Task: estimate the rev-vdW-DF2//r²SCAN+rVV10 result for the reaction O-H* + Ru(tmm)(CO)3 → O-Ru(CO)3(tmm·H)* (Ru(tmm)(CO)3 = tricarbonyl(trimethylenemethane)ruthenium) at a full inhibitor layer of butylphosphonic acid (bound by BuPO3H2 → PC4H10O3* + H*; 2.8 per nm²), less one molecule per cell, on wurtzite-structure (B4) CoO(0001) with 5.7 bridging OH per nm², standing in for the native oxide of cobalt (1.40 nm² cell) (remark: not checked against measurements; the reference layer relaxed to a lower form; this method nearly closes the oxide's gap).
Answer: ΔE‡ relative to the separated reactants 0.71 eV, barrier height measured from the adsorbed state 1.55 eV, increase in TS energy caused by the inhibitor, relative to the uninhibited surface, each at its best site 0.27 eV and adsorbed-product state energy with respect to the isolated reactants -0.32 eV

Q: What does ωB97M-V//r²SCAN+rVV10 give for the reaction O-H* + HfCp(NMe2)3 → O-Hf(C5H5)(NMe2)2* + HNMe2 (HfCp(NMe2)3 = (cyclopentadienyl)tris(dimethylamido)hafnium) at a full inhibitor layer of octylphosphonic acid (bound by OctPO3H2 + OH* → PC8H17O3* + H* + H2O; 5.0 per nm²) on amorphous HfO2 with 6.7 OH per nm² (1.19 nm² cell) (remark: not checked against measurements; a structure isn't fully relaxed; from a constrained structure, not a true saddle; one patch of a glass that a learned potential made; the reference layer relaxed to a lower form)?
A: The ΔE‡ relative to the separated reactants is 16.64 eV, the barrier height measured from the adsorbed state is 17.37 eV and the increase in TS energy caused by the inhibitor, relative to the uninhibited surface, each at its best site is 18.45 eV.